Simulation summary

Calculations on the etch step (*Si)2(*SiH)Si(OH) + H2O(g) + NH3(g) → (*Si)(*SiH)Si(OH)2 + *SiH + NH3(g) (H2O breaking the Si-Si back bond, with NH3 as the proton's relay) on Si(100)-(2×1), with one H on each dimer atom (1.18 nm² cell) with RPBE//r2SCAN+rVV10 (remark: r2SCAN+rVV10 missed its lab check on barriers; a higher saddle may lie on the way; the saddle covers only a later part of the step; the saddle covers only part of the step) yield a reverse barrier height measured from the adsorbed product state of 1.35 eV.

Calculations on the etch step (*O)SiF3 + ClF3(g) → *OClF2 + SiF4(g) (ClF3 breaking the last Si-O back bond; once the site has reacted with 1 HF) on SiO$_{2}$ (amorphous, F coverage 4.1 nm⁻²) (surface Si with pre-reaction bonds to F of 1.56, 1.57 and 1.57 Å and to O of 1.61 Å, of which the 1.61 Å one breaks, lateral cell area 1.45 nm²) with HSE06-D3(BJ)//r2SCAN+rVV10 with a ωB97M-V cluster correction (remark: r2SCAN+rVV10 missed its lab check on barriers; a lower path may exist; one patch of a glass that a learned potential made; one site of one small amorphous model; other bonds change too; the surface is metastable, as it has a lower form) yield a reverse barrier height measured from the adsorbed product state of 0.69 eV.

With HSE06-D3(BJ)//r2SCAN+rVV10, we obtain for the reaction O-H* + HfCl4 → O-HfCl3* + HCl (first ligand exchange) on hydroxylated (111) surface of bixbyite-type In$_{2}$O$_{3}$, bearing 3.4 bridging OH groups per square nanometre (1.78 nm² surface cell) (remark: r2SCAN+rVV10 missed its lab check on barriers; other bonds change too; the saddle may be that of another motion) an activation energy of the reverse reaction starting from the adsorbed products of 0.06 eV and an energetic span δE, max(E$_{j}$ − E$_{i}$) with state j after state i, desorption included of 1.72 eV.

Calculations on a Si DB backed by three C atoms near the 4H-SiC(11$\bar{2}$0)/SiO$_{2}$ interface (0.8 Å into the 4H-SiC from interface 2, total charge 0, reaction: Si-H → bare Si + H in a nearby bond) with HISS (remark: one path at one site in one model; the bonds that change differ from those named; an end point may not be fully relaxed; a higher saddle may be missing; more than one step, with one saddle converged; the path dips below its end; the same calculation in HSE06 missed its lab check) yield a reverse energy barrier of 1.35 eV.

Calculations on near-interface oxygen vacancy in a-Al$_{2}$O$_{3}$/a-In$_{3}$GaZn$_{2}$O$_{8}$ (1.4 Å into the amorphous Al2O3 from interface 2, total charge +2, reaction: H in the O vacancy + H on a nearby anion → the vacancy + H2) with HISS (remark: one path at one site in one model; the products have a lower arrangement; not checked against measurements) yield a reverse energy barrier of 0.53 eV.

Calculations on near-interface oxygen vacancy in a-HfO$_{2}$/a-InGaZnO$_{4}$ (0.5 Å into the amorphous InGaZnO4 from interface 2, total charge 0, reaction: the O vacancy + H2 → 2 H on its cations) with hybrid DFT (HSE06) (remark: one path at one site in one model; the H2 is bound to the site; not checked against measurements) yield a reverse energy barrier of 0.71 eV.

With r2SCAN+rVV10, we obtain for a Si dangling bond (backed by three Si, a centre of the Pb family) near the interface of SiO$_{2}$/Si$_{0.75}$Ge$_{0.25}$(110) strained to Si (0.9 Å into the Si0.75Ge0.25 from interface 1, total charge 0, reaction: Si• + H2O → Si-OH + H) (remark: one path at one site in one model; the bonds that change differ from those named; the released atom ends up bonded, not free; not checked against measurements) a reverse energy barrier of 0.75 eV.

Calculations on near-interface Si dangling bond (back bonds: 2 Si, 1 O) in HfSiO$_{4}$ on Si(001) (0.6 Å into the Si from interface 2, the lower (001) face of Si against HfSiO4, total charge 0, reaction: Si• + HF → Si-F + H) with hybrid DFT (HSE06) (remark: one path at one site in one model; the released atom ends up bonded, not free; an end point may not be fully relaxed; more than one step, with one saddle converged; not checked against measurements) yield a reverse energy barrier of 1.84 eV.

With rev-vdW-DF2//r2SCAN+rVV10, we obtain for the etch step (*Ge)SiCl3 → *GeCl + SiCl2(g) (SiCl2 leaving; once the site has reacted with 2 HCl) on chlorine-passivated Si$_{0.5}$Ge$_{0.5}$(100)-2×1 surface with a single Cl bonded to every dimer atom (Si–Cl = 2.03/2.03/2.04 Å and Si–Ge = 2.43 Å at the reacting Si before scission of its 2.03 and 2.43 Å bonds, 1.22 nm² supercell) (remark: r2SCAN+rVV10 missed its lab check on barriers; includes the strain of a crowded layer; may include the relief of strain in an etched pit; one random arrangement of the alloy) a reverse barrier height measured from the adsorbed product state of 0.39 eV.

With RPBE, we obtain for near-interface oxygen vacancy in a-HfO$_{2}$/a-In$_{3}$GaZn$_{2}$O$_{8}$ (1.4 Å into the amorphous HfO2 from interface 2, total charge 0, reaction: the O vacancy + H2 → 2 H on its cations) (remark: one path at one site in one model; the H2 is bound to the site; not checked against measurements) a reverse energy barrier of 1.10 eV.

Calculations on an N(Si)2 dangling-bond defect near the Si(001)/Si$_{3}$N$_{4}$ interface (3.0 Å into the amorphous Si3N4 from interface 1, total charge 0, reaction: N• + H2 → N-H + H) with RPBE (remark: one path at one site in one model; the released atom ends up bonded, not free; an end point may not be fully relaxed; not checked against measurements) yield a reverse energy barrier of 1.09 eV.

With r2SCAN+rVV10, we obtain for the reaction N-AlMe2* + NH3 + NH3 → N-AlMe(NH2)* + CH4 + NH3 (co-reactant's ligand exchange; following N-H* + AlMe3 → N-AlMe2* + CH4; the grafted Al is bonded to one N and two NH2 of the surface) on β-Si$_{3}$N$_{4}$(0001) bearing 6.0 NH$_{2}$ groups and 6.0 NH groups per nm² (1.50 nm² surface cell) (remark: this method missed its lab check on barriers; other bonds change too) an activation energy of the reverse reaction starting from the adsorbed products of 1.80 eV.